Calculated properties

Calculations on a (1 1 2̄)-oriented monoclinic LaGaTiO₅ surface in #15 (O-terminated, with O and O beneath, from the bulk band edges) with HSE yield an ionization potential of 7.25 eV. With HSE, we obtain for the B(Si)–Ti(Hf) center in hafnon (hafnium(IV) silicate) (remark: the host may rearrange around B_Si–Ti_Hf(+1); the host may rearrange around B_Si–Ti_Hf(+2)) a transition level above valence band (+2/+1) of 0.16 eV and a transition level below conduction band (+2/+1) of 7.08 eV. Calculations on the V(Hg) defect in tetragonal MgHg₄Se₅ in #119 (Wyckoff position 4e (0, 0, 0.2), at the chemical potential limit most favorable to the defect) with r²SCAN+rVV10 with HSE06 band edges (remark: further charges may be stable) yield a formation energy with Fermi level in mid gap of 1.15 eV. With r²SCAN, we obtain for a (1 0 0)-oriented B1 caesium fluoride surface (CsF-terminated, with CsF beneath, from the bulk band edges) an electron affinity of -0.26 eV.